Calculated properties

[r²SCAN] Cu3V2O8 (P21/c), (111) surface, ending in O (out of 3 O) over Cu, O, 2 O (out of 3 O) and V: occupied surface-state level above the bulk VBM = 0.29 eV, onset of empty surface states below the bulk CB edge = 0.36 eV, average surface stress (f_xx + f_yy)/2 (positive in tension) = -0.5 N/m
[HSE] InVO4 (Cmcm), (010) surface, ending in half a plane of In over 2 O, from the bulk band edges: VBM depth below vacuum = 9.97 eV
[r²SCAN with HSE06 band edges] SrAgScSe3 (No. 62), V_Sc, in the growth regime where the defect forms most readily: E_form at the VBM (q = -3) = 2.83 eV
[r²SCAN] LiNbO3-type MgTiO3(11-20) surface (No. 161), terminated by O over O and O: occupied surface-state level above the bulk VBM = 0.36 eV, average surface stress (f_xx + f_yy)/2 (positive in tension) = 0.8 N/m
[HSE] Ca2NbMoO6(100) surface (No. 12), terminated by 2 O over NbMo, from the bulk band edges: conduction band minimum below the vacuum level = 2.52 eV
[r²SCAN+U] BaCoO2 (No. 152): calculated VBM–CBM gap = 1.91 eV
[r²SCAN+U] KNiCl3(11-20) surface (No. 185), terminated by KCl over 2 Cl, from the bulk band edges: conduction band minimum below the vacuum level = 3.08 eV
[r²SCAN+rVV10 with HSE06 band edges] MoTe2 (No. 187), I_Te, 2h position, fractional coordinates 1/3, 2/3, 0.08: 300 K emission peak width (FWHM) for capture of a VBM hole by the 0 charge state = 0.19 eV
[HSE] In2AlN3 (No. 36), V_Al (remark: further charges may be stable): trap level E_t − E_v (+3/+2) = 1.04 eV, trap depth E_c − E_t (+3/+2) = 1.02 eV, trap level E_t − E_v (+2/+1) = 1.52 eV, trap depth E_c − E_t (+2/+1) = 0.54 eV, trap level E_t − E_v (+1/0) = 2.04 eV, trap depth E_c − E_t (+1/0) = 0.02 eV
[HSE] α-GaF3, Ga_i: trap level E_t − E_v (+3/+1) = 5.47 eV, trap depth E_c − E_t (+3/+1) = 2.27 eV
[r²SCAN with HSE06 band edges] 4H-SiC (No. 186), K_Si, site 2a: 0 0 0: trap level E_t − E_v (+1/0) = 1.27 eV, trap depth E_c − E_t (+1/0) = 1.87 eV, trap level E_t − E_v (0/-1) = 1.88 eV, trap depth E_c − E_t (0/-1) = 1.26 eV, trap level E_t − E_v (-1/-2) = 2.23 eV, trap depth E_c − E_t (-1/-2) = 0.91 eV
[r²SCAN with HSE06 band edges] Sr3ZnPtO6 (No. 167), Co_Zn: number of unpaired spins in charge state +2 = 1, number of unpaired spins in charge state 0 = 3